DFT results

Sc2HfPd (space group P4/mmm, #123), same cell size and shape as Sc2HfCu
functional: PBEsol
electronic density of states near the Fermi level (within about 0.2 eV): 1.179 states/eV per atom
mean magnitude of the group velocity on the Fermi surface: 2.758 10⁵ m/s
direction-averaged Drude plasma frequency: 4.395 eV
unscreened plasma energy in the basal plane: 4.689 eV
c-axis Drude plasma frequency: 3.739 eV
bulk resistivity × MFP, directional mean: 9.404 10⁻¹⁶ Ω m²

InGaTe2 (space group R-3m, #166)
functional: r2SCAN
electronic density of states near the Fermi level (within about 0.2 eV): 0.424 states/eV per atom
mean magnitude of the group velocity on the Fermi surface: 8.643 10⁵ m/s
direction-averaged Drude plasma frequency: 6.006 eV
unscreened plasma energy in the basal plane: 6.076 eV
c-axis Drude plasma frequency: 5.865 eV
bulk resistivity × MFP, directional mean: 13.55 10⁻¹⁶ Ω m²

Ti2TaSi2 (space group P4/mbm)
functional: HSE06
electronic density of states near the Fermi level (within about 0.2 eV): 0.319 states/eV per atom
modulus of rigidity (Hill average): 119.7 GPa
Young's modulus (Voigt–Reuss–Hill average): 294.4 GPa
stiffness matrix element C11: 388.9 GPa
stiffness matrix element C12: 96.57 GPa
stiffness matrix element C13: 120.0 GPa

Co2AgSn4 (space group R-3m, #166)
functional: HSE06
electronic density of states near the Fermi level (within about 0.2 eV): 0.390 states/eV per atom

Ca2YS3 (space group P-3m1, #164), +1.5% strain applied along the [0001] axis
functional: r2SCAN+D3(BJ)
electronic density of states near the Fermi level (within about 0.2 eV): 0.213 states/eV per atom
elastic strain energy: 1.539 meV per atom
σ_uniaxial (tensile > 0): 1.523 GPa

PtCoNi2Si2 (space group P4mm)
functional: r2SCAN
remark: doubtful: a missing or small moment may come from starting with too little spin, or none
electronic density of states near the Fermi level (within about 0.2 eV): 0.542 states/eV per atom

GdRu2 (space group Fd-3m)
functional: PBEsol+SOC
remark: not the ground state
electronic density of states near the Fermi level (within about 0.2 eV): 1.198 states/eV per atom
largest atomic spin magnetic moment: 6.749 μ_B
maximum absolute local orbital moment: 0.031 μ_B

La3Ga2 (space group I4/mmm, #139), under biaxial strain of +3% in the (001) plane, other dimensions fixed
functional: PBEsol
electronic density of states near the Fermi level (within about 0.2 eV): 1.210 states/eV per atom
elastic strain energy: 14.54 meV per atom
⟨σ∥⟩ (tension positive): 2.692 GPa